Simulation summary

Compound	Space group	System	Method	Result
Mn3Fe2As2S	I4/mmm	-	r2SCAN	total magnetic moment per atom 0.12 μB per atom
B4 MgS	-	-	r2SCAN+rVV10 with the gap of HSE06, with independent particles	max. principal optical refractive index extrapolated to zero photon energy 1.98; Wemple–DiDomenico oscillator energy 7.9 eV
trigonal Zr4C3Cl2	P-3m1, #164	-	r2SCAN	width of the hyperbolic energy window 0.27 eV; chroma √(a*² + b*²) 4; L* value 58; CIE a* 4; b* component in CIE L*a*b* color space 3; minimum plasma frequency over polarization directions 0.40 eV
monoclinic Ca2VO4(O2)	P21/c, #14	temperature: 300	Boltzmann equation in PET-OMat, on a structure that the potential relaxed and DFT didn't	mean relative phonon linewidth at 300 K (BTE, machine-learning potential) 15.11 %
LiY2Au6	I4/mmm	(114) surface	r2SCAN	surface energy 0.96 J m-2
cubic Sc3ZrN4	Pm-3m, #221	element: Zr	r2SCAN, harmonic	single-axis r.m.s. atomic displacement √⟨u²⟩ of Zr at T = 298 K (r2SCAN meta-GGA) 0.05 Å
cubic Li2CuAl	F-43m, #216	-	PBEsol	E_form -0.17 eV atom⁻¹
orthorhombic TiRu3O8	Immm, #71	-	r2SCAN	E_form -1.68 eV atom⁻¹
trigonal ThSiH2	P3m1, #156	-	r2SCAN	total magnetic moment per atom 0.00 μB per atom
rhombohedral Zr3C2Cl2	R-3m, #166	-	r2SCAN	computed band-gap energy 0.00 eV
orthorhombic InMoO4	Cmmm, #65	-	r2SCAN+U	computed direct band gap 1.72 eV
tetragonal LiBe2InTe4	I-4, #82	-	r2SCAN+rVV10	mass per unit volume 5.04 g/cm^3; decomposition energy (negative if stable) 24 meV atom⁻¹; cohesive energy 3.34 eV atom⁻¹